{"compound": "C10H12O14Y2", "space_group": "P-1", "method": "r²SCAN+rVV10", "phonon free energy at 50 K [meV per atom]": 178, "phonon free energy at 100 K [meV per atom]": 177, "phonon free energy at 200 K [meV per atom]": 170, "phonon free energy at 298 K [meV per atom]": 160, "phonon free energy at 600 K [meV per atom]": 103, "phonon free energy at 1000 K [meV per atom]": -13}
{"compound": "ditantalum silicide", "space_group": "I4/mcm", "method": "r2SCAN meta-GGA", "phonon free energy at 50 K [meV per atom]": 41, "phonon free energy at 100 K [meV per atom]": 38, "phonon free energy at 200 K [meV per atom]": 22, "phonon free energy at 298 K [meV per atom]": -3, "phonon free energy at 600 K [meV per atom]": -123, "phonon free energy at 1000 K [meV per atom]": -339}
{"compound": "RbCON4H", "space_group": "P-1", "method": "r2SCAN meta-GGA", "phonon free energy at 50 K [meV per atom]": 139, "phonon free energy at 100 K [meV per atom]": 136, "phonon free energy at 200 K [meV per atom]": 124, "phonon free energy at 298 K [meV per atom]": 107, "phonon free energy at 600 K [meV per atom]": 29, "phonon free energy at 1000 K [meV per atom]": -118}
{"compound": "cadmium monoxide", "space_group": "P63/mmc", "method": "r2SCAN meta-GGA", "phonon free energy at 50 K [meV per atom]": 45, "phonon free energy at 100 K [meV per atom]": 42, "phonon free energy at 200 K [meV per atom]": 26, "phonon free energy at 298 K [meV per atom]": 2, "phonon free energy at 600 K [meV per atom]": -114, "phonon free energy at 1000 K [meV per atom]": -324}
{"compound": "CdAlSbS", "space_group": "R3m", "method": "r²SCAN+rVV10", "phonon free energy at 50 K [meV per atom]": 34, "phonon free energy at 100 K [meV per atom]": 29, "phonon free energy at 200 K [meV per atom]": 9, "phonon free energy at 298 K [meV per atom]": -22, "phonon free energy at 600 K [meV per atom]": -158, "phonon free energy at 1000 K [meV per atom]": -397}
{"compound": "Ge8Se7S", "space_group": "P-1", "method": "r²SCAN+rVV10", "phonon free energy at 50 K [meV per atom]": 25, "phonon free energy at 100 K [meV per atom]": 20, "phonon free energy at 200 K [meV per atom]": -4, "phonon free energy at 298 K [meV per atom]": -39, "phonon free energy at 600 K [meV per atom]": -190, "phonon free energy at 1000 K [meV per atom]": -449}
{"compound": "sodium strontium orthoborate", "space_group": "P21/c", "method": "r2SCAN meta-GGA", "phonon free energy at 50 K [meV per atom]": 81, "phonon free energy at 100 K [meV per atom]": 79, "phonon free energy at 200 K [meV per atom]": 69, "phonon free energy at 298 K [meV per atom]": 51, "phonon free energy at 600 K [meV per atom]": -36, "phonon free energy at 1000 K [meV per atom]": -205}
{"compound": "trisilver arsenate", "space_group": "R3c", "method": "r2SCAN meta-GGA", "phonon free energy at 50 K [meV per atom]": 50, "phonon free energy at 100 K [meV per atom]": 45, "phonon free energy at 200 K [meV per atom]": 24, "phonon free energy at 298 K [meV per atom]": -5, "phonon free energy at 600 K [meV per atom]": -132, "phonon free energy at 1000 K [meV per atom]": -358}